{"compound": "a 4-atom Au cluster on Mo(110), with half a layer of O in threefold hollows (2×1)", "system": "unreacted with the surface", "method": "r²SCAN+rVV10", "remark": "this method missed its lab check; a larger cell may hold a lower, longer shape", "energy of the heaped or upright form less the flat-lying form [eV]": -1.07}
{"compound": "a 5-atom Ti cluster on bare GaN(10-10)", "system": "unreacted with the surface", "method": "r²SCAN+rVV10", "remark": "this method missed its lab check; rests on an intact structure that is metastable against reacting with the surface", "energy of the heaped or upright form less the flat-lying form [eV]": 0.48}
{"compound": "a 4-atom Zn cluster on bare Si(100), with buckled dimers (p(2×2))", "system": "unreacted with the surface", "method": "HSE06+D3(BJ)//r²SCAN+rVV10", "remark": "the same calculation in r2SCAN+rVV10 missed its lab check", "energy of the heaped or upright form less the flat-lying form [eV]": 0.82}
{"compound": "a 6-atom Sn cluster on monolayer MoSe2", "system": "unreacted with the surface", "method": "r²SCAN+rVV10", "remark": "this method missed its lab check", "energy of the heaped or upright form less the flat-lying form [eV]": -1.30}
{"compound": "cluster of 5 zinc atoms on an octahedrally coordinated (1T) PtSe2 monolayer", "system": "unreacted with the surface", "method": "rev-vdW-DF2", "remark": "the same calculation in r2SCAN+rVV10 missed its lab check; the flat form isn't level", "energy of the heaped or upright form less the flat-lying form [eV]": 0.27}
{"compound": "a 5-atom Sb cluster on bare ZrN(100)", "system": "unreacted with the surface", "method": "r²SCAN+rVV10", "remark": "this method missed its lab check; the program warned about an electronic state; the flat form isn't level", "energy of the heaped or upright form less the flat-lying form [eV]": 0.78}
{"compound": "Al_2/RuO2(110) (clean surface)", "system": "unreacted with the surface", "method": "PBEsol", "remark": "the same calculation in r2SCAN+rVV10 missed its lab check; rests on an intact structure that is metastable against reacting with the surface; the slab's magnetism may be an artefact; the heaped form may be barely stable, or a saddle", "energy of the heaped or upright form less the flat-lying form [eV]": 3.65}
{"compound": "Mn_6 cluster on TiN(111) with O at 100% of the next-layer N sites", "system": "unreacted with the surface", "method": "PBEsol", "remark": "the same calculation in r2SCAN+rVV10 missed its lab check; a larger cell may hold a lower, longer shape; an idealized termination", "energy of the heaped or upright form less the flat-lying form [eV]": -0.28}
{"compound": "Al_3/RuAl(110) (clean surface)", "system": "unreacted with the surface", "method": "RPBE", "remark": "the same calculation in r2SCAN+rVV10 missed its lab check", "energy of the heaped or upright form less the flat-lying form [eV]": 1.46}
{"compound": "adsorbed Sb 4-mer on clean rutile-type TiO2(110)", "system": "unreacted with the surface", "method": "r²SCAN+rVV10", "remark": "this method missed its lab check; depends on the slab's thickness", "energy of the heaped or upright form less the flat-lying form [eV]": -0.41}
{"compound": "Ni4 supported on trimethylsilylated α-cristobalite SiO2(101) with OSiMe3 and OH surface densities of 2.4 and 2.4 nm⁻², respectively", "system": "unreacted with the surface", "method": "PBEsol", "remark": "the same calculation in r2SCAN+rVV10 missed its lab check; may include a change of the surface itself; an atom lies within the surface; rests on an intact structure that is metastable against reacting with the surface; the flat form isn't level", "energy of the heaped or upright form less the flat-lying form [eV]": 0.01}
{"compound": "cluster of 4 In atoms on freestanding single-layer MoS2 with one S vacancy per 16 top-layer S sites", "system": "unreacted with the surface", "method": "PBEsol", "remark": "the same calculation in r2SCAN+rVV10 missed its lab check; the flat form isn't level", "energy of the heaped or upright form less the flat-lying form [eV]": 0.21}
{"compound": "a 2-atom Re cluster on hydroxylated α-Al2O3(0001), with 15.3 bridging OH per nm²", "system": "unreacted with the surface", "method": "rev-vdW-DF2", "remark": "the same calculation in r2SCAN+rVV10 missed its lab check; may include a change of the surface itself; the flat form isn't level", "energy of the heaped or upright form less the flat-lying form [eV]": -0.13}
{"compound": "Ni_4 cluster adsorbed on Pt(111)", "system": "unreacted with the surface", "method": "r²SCAN+rVV10", "remark": "this method missed its lab check", "energy of the heaped or upright form less the flat-lying form [eV]": 0.90}